DFT results

We ran r²SCAN on La2PdAs2 (P63/mmc) and found that its bulk modulus is 86 GPa.
When beta-Li₃Sb is calculated with r²SCAN, the bulk modulus is 34 GPa.
When CuCoO₃ (P1̄) is calculated with r2SCAN+U+rVV10, the bulk modulus is 195 GPa.
We ran r2SCAN+rVV10 on Sb₂F₅ (C2/c) and found that its volume is 16.5 Å³/atom.
We ran HSE06 on Rb₈C₂I₃Br₃ (R3̄m) and found that its calculated band gap is 3.31 eV.
When Na2HfS3 (C2/c) is calculated with r2SCANh, the width of the voltage window against Na is 2.10 V.
When Rb₂NiSe₃ (C2/m) is calculated with r²SCAN, the density is 3.83 g/cm³, the energy above competing phases is 83 meV/atom and the cohesive energy is 3.10 eV/atom.
We ran r2SCAN+rVV10 on ScVAsSe₂ (P2/m) and found that its formation energy is -1.26 eV/atom.
When RbNbO₃ (R3̄) is calculated with r²SCAN, the shear modulus is 35 GPa and the Young's modulus is 90 GPa.
When the (113) surface of Fe2Co4GaSi (P4/mmm) is calculated with r²SCAN, the surface energy is 2.56 J/m2.
We ran r2SCAN+rVV10 on Cu₃Ga₂P₄ (Amm2) and found that its density is 5.01 g/cm³, its energy above competing phases is 30 meV/atom, its cohesive energy is 3.90 eV/atom and its states at Fermi level is 0.22 per eV per atom.
We ran r²SCAN on (NO₂)Zr₆(SO₄)₅F₁₅ (P1) and found that its shear modulus is 10 GPa and its Young's modulus is 26 GPa.
We ran r2SCAN+U on Ti₂WO₆ (Pnnm) and found that its largest atomic moment is 0.84 μB and its magnetisation is 0.00 T.
We ran r2SCAN+rVV10 on LaMg₂MnGaP₄ (P3m1) and found that its formation energy is -0.87 eV/atom.
When In₅BiSe (P1̄) is calculated with r2SCAN+rVV10, the net magnetic moment is 0.00 μB/atom.
When YFe₄Si₂ (Pnnm) is calculated with GGA-PBEsol (remark: the magnetic order is undecided), the largest atomic moment is 1.52 μB, the magnetisation is 0.00 T, the size of the spin polarisation at Fermi level is 0.00 % and the lead of parallel spins over the best other order is -18 meV per magnetic atom.